crystal; symmetry; system; theory; volume [Å³/atom]
Nb₅Ru; P4/mmm, tetragonal; -; HSE06; 17.0
Rh₃Ag₂Sb; P-3m1, trigonal; biaxially strained by -2.4% in the (0001) plane; PBEsol; 15.0